When an In atom (bonded to 5 O; to 6 O without the defect; 2.40 Å from the defect) at an O vacancy holding two H (charge +2; as one H on metal and a hydroxyl; the missing O was bonded to 4 In; nearest metals In at 2.0 Å, In at 2.3 Å, In at 2.4 Å, In at 3.0 Å and In at 3.7 Å) in amorphous In2O3 is calculated with r²SCAN (remark: such values missed their lab check, which had only other elements; a learned potential made the glass), the C_Q(¹¹⁵In) is 187 MHz and the quadrupolar asymmetry parameter ηQ is 0.79.
When the reaction AlH(Me-amd)* → Al(Me-amd)* + H* on Al-terminated RuAl(100) (Me-amd: N,N'-dimethylacetamidinate) is calculated with harmonic transition-state theory on r2SCAN+rVV10//rev-vdW-DF2 (remark: the same calculation in rev-vdW-DF2 missed its lab check on barriers), the decadic logarithm of the forward rate coefficient in s⁻¹ at 200 °C is 2.8, the decadic logarithm of the forward rate coefficient in s⁻¹ at 300 °C is 4.6, the decadic logarithm of the forward rate coefficient in s⁻¹ at 400 °C is 5.9 and the lg(k_rev/s⁻¹) at 300 °C, site-normalised, unit coverages is 12.0.
When an O atom (bonded to 3 Hf at 2.04 to 2.08 Å; 3.8 Å into the monoclinic HfO2(010) from the electrode's outer plane) in a stack of monoclinic HfO2(010) between Pt(111) electrodes is calculated with LAK ΔSCF on r2SCAN geometries (remark: atoms' shifts narrowly missed their lab check; one small model of the interface; the shift's zero is unsure by a few tenths of an eV), the O 1s CLS vs. mean BE in m-HfO₂(010) at 3–5.5 Å from the metal is -0.31 eV.
When H₂S bound to hydroxylated bixbyite-phase Y₂O₃(111), areal density of bridging OH 3.1/nm² (coverage 0.52 per nm², reacted: split into SH (on Y) and H (on O), 1 S-H bond opened) is calculated with rev-vdW-DF2//r2SCAN+rVV10 (remark: not checked against measurements; other products may be lower), the ΔE_ads, reactive, from the gas phase (exothermic < 0) is -1.78 eV.
We ran LAK on substitutional F_O in the a-HfO₂-based stack between TiN(001) electrodes, O excess 5.2 nm⁻² (interface #1, 5.2 Å from the electrode's outermost atomic layer, in amorphous HfO₂, CN = 3 (Hf), 8.6×10¹³/cm²) (remark: one site in one model) and found that its number of electrons transferred from the defect to the electrode (Bader) is 0.47 and its qB(F), the net Bader charge is -0.82 e.
We ran r2SCAN+rVV10 on the reaction Si-O + HF → Si-F + H-O of one molecule with one Si-O bond in Si₂₇C₁₈O₄₅H₅₄ model of porous organosilicate glass (SiCOH) with two methyls for every three silicon atoms (a single typical 1.62 Å bond between the attacked Si (bound to 3 O, 1 C) and the leaving O (bound to 2 Si, bond angle 139°)) (remark: the glass is a bond-switching model) and found that its ZPVE contribution to the reactant-complex energy (w.r.t. the infinitely separated molecule and glass) is 0.07 eV and its ΔZPE of reaction (vs. free molecule + bare glass) is 0.09 eV.
We ran r2SCAN on r2SCAN+rVV10 geometries on a W atom (bonded to O and 4 Cl, and to O of the surface) of intact adsorbed WOCl4 on amorphous Al₂O₃ surface at a coverage of 7.2 OH per nm² (areal coverage of 0.90 per square nanometer) (remark: one small patch, and a learned potential made the glass; the surface is metastable, as it has a lower form; a bond of the surface opens) and found that its net Bader charge of the tungsten atom in the ground state is 2.65 e.
We ran transition-state theory on rev-vdW-DF2//r2SCAN+rVV10 on (cyclopentadienyl)tris(dimethylamido)hafnium adsorbed on a full inhibitor layer of butyl(dimethylamino)dimethylsilane (bound by SiMe2(nBu)(NMe2) + H* → SiC6H15* + C2H7N; 2.5 per nm²), less one molecule per cell, on a-HfO₂ with a surface OH coverage of 6.7 per nm² (cell footprint 1.19 nm²) (remark: not checked against measurements; one patch of a glass that a learned potential made; with estimated vibrations) and found that its Arrhenius activation energy for molecular desorption (250 °C) is 0.73 eV, its log10 of the molecular desorption rate constant in s⁻¹ at 150 °C is 10.3 and its log10 of the molecular desorption rate constant in s⁻¹ at 250 °C is 12.0.
When gaseous Mo(SiMe3)F4 (name: tetrafluoro(trimethylsilyl)molybdenum) is calculated with ωB97M-V//ωB97X-D3(BJ) (remark: not checked against measurements), the adiabatic ionisation energy to the rearranged cation is 6.69 eV.
When migration of the fluorine interstitial in α-gallium nitride (path: the lowest for long-range travel along one line, charge -1) is calculated with HSE06 (remark: not checked against measurements), the barrier height for migration is 1.96 eV.
We ran ωB97M-V//ωB97X-D3(BJ) on gaseous Ir(CO) (name: carbonyliridium) (remark: not checked against measurements) and found that its VIE is 8.54 eV and its adiabatic ionization energy (AIE) is 8.41 eV.
We ran RPBE on niobium-site cobalt in niobium disilicide in P6₂22 (remark: it's magnetic in only some functionals) and found that its m_loc(Co defect), sign relative to the total moment of the cell is 0.00 μB.